First-principles data

With r2SCAN meta-GGA, we obtain for SmPaO₄ (space group Fd3̄m, No. 227) (remark: 4f moments left out) a magnetization M of 0.0 Bohr magnetons per atom.

With r2SCAN meta-GGA, we obtain for GdAg₉Au₁₇ (space group Cm, No. 8) (remark: the magnetic order is undecided) a magnetization M of 0.0 Bohr magnetons per atom.

With r2SCAN meta-GGA, we obtain for Ba2WRe2O12 (space group P-1) a magnetization M of 0.0 Bohr magnetons per atom.

Calculations on Bi₂CuO₄ (space group P4/ncc, No. 130) with r2SCAN+U yield a magnetization M of 0.0 Bohr magnetons per atom.